First-principles data

Sn at the vanadium position in Ti₃VC₂N₂ (P4/mmm, #123) (on 1 of 4 sublattice sites) was studied in PBEsol+DMFT, where its largest screened d-shell local moment in the paramagnetic phase equals 0.340 Bohr magnetons and its largest instantaneous d-electron local moment equals 1.778 Bohr magnetons.

Within LDA, Ti₂Mo₃Si₃ (Ibam, #72) (remark: doubtful: it includes the strain energy of another functional's geometry) is found to have an E_f of -0.6 eV atom⁻¹.

Within HSE06, Sr₆Y₃CdAg₅ (Cmmm, #65) (near configuration) is found to have an electronic density of states near the Fermi level (within about 0.4 eV) of 0.728 states/eV per atom.

The (11-20) surface of ordered Ga₀.₈Al₀.₂P₀.₂Sb₀.₈ (R3m, #160) (8.5 Å slab) was studied in r2SCAN, where its valence band maximum below the vacuum level equals 5.0 eV.

A neutral P vacancy (next to 4 In) in ordered In₀.₈Al₀.₂P₀.₄Sb₀.₆ (P1, #1) (30 atoms per supercell) was studied in SOGGA11, where its calculated highest occupied to lowest unoccupied eigenvalue gap equals 0.000 eV.

Within r2SCAN, La2GaAl5 (Amm2) is found to have an electronic density of states near the Fermi level (within about 0.4 eV) of 0.304 states/eV per atom.

Within r2SCAN, Y at the Sc position (site 1 of 3) in Sc₅ZrRh₄ (P4/mmm, #123) (on 1 of 20 sublattice sites) is found to have an electronic density of states near the Fermi level (within about 0.4 eV) of 0.637 states/eV per atom.

Within PBEsol, the (11-20) surface of CoCu₅Al (R3m, #160) (3.8 Å slab) is found to have a surface energy σ of 1.8 J/m^2.

The (110) surface of RuWO₅ (Pmma, #51) (4.0 Å slab) was studied in PET-OMAD-S (machine-learned potential), where its surface energy σ equals 1.4 J/m^2.

Within PBEsol, rock-salt SrS is found to have a highest phonon frequency at q = 0 for the cell used in the calculation of 217.7 cm^-1.

Within HSE06, the (001) surface of TaNiGe (Pnma, #62) (14.2 Å slab) (remark: doubtful: it includes the strain energy of another functional's geometry) is found to have a surface energy σ of 2.8 J/m^2.

Within HSE06, the (11-20) surface of ordered Mg₀.₂₅Cd₀.₇₅S₀.₂₅Te₀.₇₅ (P3m1, #156) (11.1 Å slab) is found to have a valence band maximum below the vacuum level of 5.8 eV.